Computed values

rhombohedral Sc2Ag2Zn15(0001) (R-3m, no. 166); RPBE (remark: relaxed again to a volume 8% larger than its try's); carbon adsorption energy calculated with the RPBE functional: 2.13 eV
monoclinic Na7Al2Sb5(100) (P21/m, no. 11); RPBE (remark: relaxed again to a volume 8% larger than its try's); carbon adsorption energy calculated with the RPBE functional: 4.68 eV
Ti3Co2Ga3 (P-4m2), (001) surface, slab: large; RPBE; carbon adsorption energy calculated with the RPBE functional: 1.08 eV; oxygen adsorption energy calculated with the RPBE functional: -1.53 eV; DFT-RPBE ΔΔE_ads(C − O): 2.612 eV
tetragonal Mn2AlSi(112) (I4/mmm, no. 139); RPBE; carbon adsorption energy calculated with the RPBE functional: 2.41 eV
GaCr4Se8 (F-43m), (100) surface; RPBE; carbon adsorption energy calculated with the RPBE functional: 4.30 eV
PrHgTl (P-62m), (11-21) surface; RPBE; carbon adsorption energy calculated with the RPBE functional: 2.20 eV
Ag2HgSnTe3S (Cm), (010) surface; RPBE (remark: relaxed again to an a axis 10% longer than its try's); carbon adsorption energy calculated with the RPBE functional: 4.50 eV
half-Heusler MnCoSb(111), slab: large; RPBE; carbon adsorption energy calculated with the RPBE functional: 2.471 eV